Computed values

compound; symmetry; system; method; remark; substitution energy E_sub [eV]
SrYCuSeTe₂; Cmcm; Ni_Cu, substitution level 1/6; HSE06; doubtful: it includes the strain energy of another functional's geometry; -0.1
fluorite-type PtAl2; Fm-3m; Cu substituting for Al, 1 in 16; r2SCAN; doubtful; 1.5
NbMoS3Se; P1; Cl substituting for Se, 1 in 6; HSE06+D3(BJ); -; -1.1
In₃AsSb₂; P1; Ge_In (next to 3 As, 2 In and 1 Sb), substitution level 1/18; SOGGA; doubtful: it includes the strain energy of another functional's geometry; 0.4
ZnInAsSe; R3m; Cd substituting for Zn, 1 in 7; r2SCAN; -; 0.0
Sr2CrN3; P-1; La substituting for Sr (site 1 of 2), 1 in 12; r2SCAN+rVV10; -; -0.6
TiTa₃Mo₄; P4/mmm; Zr_Ta (site 2 of 3), substitution level 1/12; HSE06; -; 1.0
TiPt₂S₅Se; P3m1; Sb_Se, substitution level 1/4; r2SCAN+D3(BJ)-ATM+SOC; -; 1.9
WMn₄Al; F4̄3m; Re_Mn, substitution level 1/16; r2SCAN; doubtful: it includes the strain energy of another functional's geometry; -0.1
TiS; P63/mmc; Ta substituting for Ti, 1 in 18; PET-OMat-S (machine-learned potential); -; 1.3
Li₂MgGeTe₄; I4̄; Br_Te, substitution level 1/16; r2SCAN+D3(BJ)-ATM; doubtful: it includes the strain energy of another functional's geometry; -0.8
beta-Y2Si2O7; C2/m; Re substituting for Si, 1 in 6; PBEsol; -; 7.3
LaRu₂Ga₃; P6/mmm; Ge_Ga, substitution level 1/18; vdW-DF-cx; doubtful: it includes the strain energy of another functional's geometry; 0.1
AuAg₅; P6̄2m; Pd_Ag (next to 9 Ag and 3 Au), substitution level 1/30; r2SCAN+SOC; doubtful: it includes the strain energy of another functional's geometry; -0.3
YSc₄AlN₆; Pm; Sn_Sc (site 4 of 4), substitution level 1/16; PBEsol; doubtful: it relaxed to a cell whose proportions differ from the given one's by over 8%; 4.7
LaCuO₃; Imma; Pd_Cu, substitution level 1/8; PET-OMat-S (machine-learned potential); -; 0.2
TiTa₂B₄; Immm; Nb_Ta, substitution level 1/10; AM05; doubtful: it includes the strain energy of another functional's geometry; 0.1
Ag₇Al₃; Pm; Au_Ag (site 3 of 7), substitution level 1/28; HSE06; doubtful: it includes the strain energy of another functional's geometry; -0.3
Ti5C4N; R-3m; Cl substituting for C (site 2 of 2), 1 in 16; HSE06; -; 1.7
Ir₂Co₃; I4/mmm; Pd_Ir, substitution level 1/10; r2SCAN-L; doubtful: it includes the strain energy of another functional's geometry; 0.3
C15 NbCo₂; -; Bi_Nb, substitution level 1/8; OFR2; -; 1.6
Ga4N3P; Pm; As substituting for N (site 3 of 3), 1 in 12; r2SCAN; -; 1.2
double perovskite Ba₂YMoO₆; -; Sn_Mo, substitution level 1/4; PBEsol; -; 0.8
GdVO₄ (gadolinium orthovanadate); I4₁/amd; Ti_Gd, substitution level 1/6; r2SCAN; -; 3.7